Computed values

When Co3Al (space group P4/mmm) is calculated with HSE, the density of states within about 0.2 eV of the Fermi level is 0.260 states/eV per atom, the spin polarisation near the Fermi level is -4.84 % and the largest spin moment on one atom is 2.252 μB.